First-principles data

At the r2SCAN level, monoclinic Mg₂N₄ScTa [P2/m, no. 10] shows a cohesive energy with spin-orbit coupling of 5.77 eV/atom.
According to r2SCAN+rVV10, trigonal C₄H₁₂Cl₉NW₃ [P-3m1, no. 164] has a cohesive energy with spin-orbit coupling of 3.99 eV/atom.
According to r2SCAN+rVV10, C14H14B2N2O12Pt [P-1] has a cohesive energy with spin-orbit coupling of 5.18 eV/atom.
According to r2SCAN, orthorhombic NbPt₄Rh [Cmmm, no. 65] has a cohesive energy with spin-orbit coupling of 5.88 eV/atom.
At the r2SCAN level, LaPtAlO6 [P312] shows a cohesive energy with spin-orbit coupling of 5.42 eV/atom.
At the r2SCAN level, monoclinic CaP₆Pt₄ [C2/c, no. 15] shows a cohesive energy with spin-orbit coupling of 4.83 eV/atom.
At the r2SCAN level, triclinic CuFO₃Ta [P-1, no. 2] shows a cohesive energy with spin-orbit coupling of 5.86 eV/atom.
According to r2SCAN, cubic AlCoOsTi [F-43m, no. 216] has a cohesive energy with spin-orbit coupling of 5.81 eV/atom.